Simulation summary

amorphous SiO2 with a surface OH concentration of 4.1 per nm², reaction O-H* + Si(nPr)(OMe)3 → O-Si(nPr)(OMe)2* + MeOH (first ligand exchange), 1.45 nm² surface cell | r²SCAN+rVV10 (remark: one patch of a glass that a learned potential made) | d_Si-O (new bond, final state): 1.62 Å